Simulation summary

LaZnAl [Imma] | r2SCAN meta-GGA | Im ε_inter at ħω = 3 eV 11 | Im ε_inter at ħω = 5 eV 8.9
Gd3Cu2CmO8 [P4mm] | r2SCAN+U | largest sphere-integrated spin magnetic moment 6.85 μ_B
CaNa2PaS4 [P2/m] | r2SCAN shifted to the HSE06 gap | computed offset of the absorption onset above the band gap 0.27 eV | threshold energy for direct absorption of 10 per micrometer 4.74 eV | optical absorption coefficient for vertical transitions at a wavelength of 589 nm 0.024 per μm | ideal PCE at 0.5 μm absorber thickness (direct transitions only) 12.9 %
Au5In2Ga [P1] | r2SCAN meta-GGA | N(E_F) 0.33 per eV per atom
C7H7Ag2BrO8S [P-1] | r2SCAN+rVV10 | hole DOS effective mass 14 mₑ | effective density of states in the valence band at 300 K 1.4e+21 per cm³ | splitting of the top two valence bands 0.01 eV
BaPdCl6 [C2/c] | r2SCAN+rVV10 shifted to the HSE06 gap | refractive index along the c axis at 589 nm 2.34 | refractive index along a* (λ = 589 nm) 2.48 | n_b(589 nm) 2.57
PuPtHg [Cmcm] | r2SCAN meta-GGA | ⟨V_Bader⟩(Pu) 20.8 Å^3 | ⟨V_Bader⟩(Pt) 23.0 Å^3 | ⟨V_Bader⟩(Hg) 25.5 Å^3
Ir4PdTi5 [P4/mmm] | r2SCAN meta-GGA | bare plasma frequency ω_pl 3.94 eV | rms Fermi velocity ⟨v_F²⟩^(1/2) 3.29 ×10⁵ m/s | interconnect figure of merit ρλ 11.3 ×10⁻¹⁶ Ω m² | smallest intraband plasma frequency 2.81 eV | plasma frequency along the direction where it is highest 4.40 eV | ρ_0λ along the best axis 9.04 ×10⁻¹⁶ Ω m²